DFT results

Crystal, Case, Method, Remark, Solution energy (taking up hexagonal La2O3 and HF and giving off monoclinic ZrO2 and H2O) [eV per La]
unsupported (001) nanosheet comprising 6 cationic layers of m-ZrO2 (P21/c), "La,F co-doped 2×1 cell, 1 La on Zr and 1 F on O per 54 Å² cell, bare, dopants in the outermost cation layer", one-shot HSE06 on r2SCAN+rVV10 orbitals and geometries, not checked against measurements, -2.450